Calculated properties

Task: estimate the HSE06 hybrid DFT result for the (001) surface of CsAlBr4 (Pnma) (ending in Br over Br and CsBr2, from the bulk band edges).
Answer: ionization potential 8.1 eV

Task: estimate the r2SCAN meta-GGA result for the (101) surface plane of ZrP2S6 (No. 84) (terminated by 2 S, with S beneath, from the bulk band edges).
Answer: ionization potential 6.4 eV

Task: estimate the HSE06 hybrid DFT result for the (100) surface plane of RuSi2 (No. 64) (Ru-terminated, with 4 Si beneath, from the bulk band edges).
Answer: electron affinity 3.3 eV

Task: estimate the r2SCAN with HSE06 band edges result for Va_O in Sm(IO3)3 (No. 14) (site 4e at 0.23 0.21 0.83) (remark: further charges may be stable; 4f levels left out).
Answer: transition level above valence band (+2/+1) 1.69 eV, transition level below conduction band (+2/+1) 3.30 eV, transition level above valence band (+1/0) 2.08 eV and transition level below conduction band (+1/0) 2.91 eV

Task: estimate the HSE06 hybrid DFT result for the C_S–Va_S pair in tungstenite (WS2) (No. 194).
Answer: net spin moment (charge 0) 0 μB and net spin moment (charge -1) 1 μB

Task: estimate the r2SCAN meta-GGA result for the (010) surface plane of Y4Mg2C (No. 65) (Mg-terminated, with Y beneath).
Answer: work function 2.9 eV

Task: estimate the r2SCAN meta-GGA result for the (100) surface plane of β-CuB4O7 (O-terminated, with B beneath).
Answer: outer atoms move out from slab middle (O) 0.07 Å

Q: What does r2SCAN with HSE06 band edges give for Ni_Zr in polar orthorhombic ZrO2 (remark: further charges may be stable)?
A: The unpaired electrons (charge +2) is 0.00, the unpaired electrons (charge +1) is 1, the unpaired electrons (charge 0) is 0.00, the unpaired electrons (charge -1) is 1, the unpaired electrons (charge -2) is 2 and the unpaired electrons (charge -4) is 0.00.

Q: What does HSE06 hybrid DFT give for a disordered solid solution of ZnTe1−xSex (x = 0.889) (No. 216)?
A: The theoretical band gap with spin-orbit coupling is 2.19 eV, the theoretical gap bowing is 1.29 eV and the bowing with spin-orbit coupling is 1.40 eV.

Task: estimate the r2SCAN meta-GGA result for the (001) surface plane of Ti2V2C3 (No. 12) (V-terminated, with C beneath).
Answer: surface energy 2.5 J/m²

Task: estimate the r2SCAN meta-GGA result for the (100) surface of PdO2 (Pnnm) (ending in O over Pd).
Answer: work function 7.2 eV

Q: What does HSE06 hybrid DFT give for the Ga_Cd–Na_Cd pair in zinc-blende CdTe (No. 216)?
A: The net spin moment (charge 0) is 0 μB.

Task: estimate the r2SCAN+rVV10 result for the (010) surface plane of SrSn3Se4 (No. 65) (SrSnSe2-terminated, with Sn2Se2 beneath).
Answer: work function 2.9 eV

Q: What does r2SCAN+rVV10 give for a small electron polaron in HfSe3 (No. 11) (remark: no self-trapped carrier was found)?
A: The trapping energy is 0.00 eV.

Q: What does r2SCAN meta-GGA give for the (10-11) surface plane of Mg2InN (No. 194) (In-terminated, with Mg and N beneath)?
A: The work function is 3.5 eV.

Q: What does r2SCAN with HSE06 band edges give for La_Sr in SrY2S4 (No. 62) (in the growth that favours it most)?
A: The formation energy with Fermi level at valence band top (charge +1) is -2.40 eV and the formation energy with Fermi level at valence band top (charge 0) is 0.33 eV.

Q: What does r2SCAN meta-GGA give for the (001) surface of Ca4MgRh (C2/c) (ending in Ca over Ca and MgRh)?
A: The tensile surface stress averaged over directions is 0.4 N/m.

Task: estimate the r2SCAN meta-GGA result for the (10-10) surface of Rb2TiSi3O9 (P63/m) (ending in half a plane of O over O).
Answer: surface energy 1.0 J/m²

Task: estimate the r2SCAN meta-GGA result for the (101) surface plane of SrAg2GeSi (No. 107) (Sr-terminated, with Ag and Si beneath).
Answer: work function 1.9 eV

Task: estimate the HSE06 hybrid DFT result for the (100) surface plane of ordered Hg0.5Zn0.5Te (No. 26) (HgTe-terminated, with ZnTe beneath, from the bulk band edges).
Answer: electron affinity 4.2 eV

Q: What does r2SCAN+U give for Ba2CoF6 (No. 139)?
A: The energy of formation is -3.6 eV per atom.

Task: estimate the r2SCAN with HSE06 band edges result for H_i in La2MoO6 (No. 142).
Answer: emission width at 300 K (hole capture at charge 0) 0.66 eV

Q: What does r2SCAN meta-GGA give for the (10-10) surface plane of La3MgAlS7 (No. 173) (S-terminated, with S and La beneath)?
A: The outer atoms move out from slab middle (S) is -0.13 Å.

Task: estimate the r2SCAN meta-GGA result for a disordered solid solution of BaxCa1−xO (x = 0.369) (No. 225).
Answer: volume 17 Å³ per atom